Computed values

At the r²SCAN level, V_O in m-HfO₂ (+2 charge state, on the oxygen site with 3 hafnium neighbors between 2.04 and 2.14 Å) (remark: such values missed their lab check, which had only other elements; the frozen core may make Hf's shifts 10 to 20% too large) shows an initial-state Hf 4f binding-energy shift from the perfect crystal (mean over 2 atoms 2.3 Å from the defect's centre, the lower in value of 2 sorts there) of 0.52 eV, an initial-state Hf 4f binding-energy shift from the perfect crystal (one atom 2.3 Å from the defect's centre, the higher in value of 2 sorts there) of 0.60 eV, an initial-state Hf 4f binding-energy shift from the perfect crystal (one atom 3.6 Å from the defect's centre) of 0.41 eV and an initial-state Hf 4f binding-energy shift from the perfect crystal (one atom 4.2 Å from the defect's centre) of 0.59 eV.